An O atom (bonded to 2 In and 1 Ga at 1.85 to 2.14 Å) (the lower in coupling of 2 such) in InGaZnO4 (amorphous, quench rate = 270 K/ps) (quenched structure 5, no defects) was studied in HSE06 on r²SCAN geometries (remark: such values missed their lab check; a learned potential made the glass), where its nuclear quadrupole coupling constant C_Q of ¹⁷O equals 4.43 MHz.